Cs2SrCrCl6 (I4/mmm) by HSE06 -> theoretical bandgap 3.07 eV
Zr4ON3F5 (P2_1/c) by HSE06 -> theoretical bandgap 3.62 eV
EuMnI4 (P2/m) by HSE06 -> theoretical bandgap 2.57 eV
CaCu2SiSe4 (I-42m) by HSE06 -> theoretical bandgap 2.32 eV
BaCuP (P6_3/mmc) by HSE06 -> theoretical bandgap 0.00 eV
Ba2PtPuO6 (C2/m) by HSE06 -> theoretical bandgap 1.03 eV
C14H16MnN2O6 (P21/c) by HSE06 -> theoretical bandgap 3.36 eV
Sn2TaS2 (P6_3/mmc) by HSE06 -> theoretical bandgap 0.00 eV
PdCl5 (P-1) by HSE06 -> theoretical bandgap 1.56 eV
C32H28Cl2CuN4 (P-1) by HSE06 -> theoretical bandgap 3.04 eV
Sc3NbAl8 (R3m) by r2SCAN -> theoretical bandgap 0.00 eV
Ba2Sr5Sb3O2 (I4/mmm) by r2SCAN+rVV10 -> theoretical bandgap 0.00 eV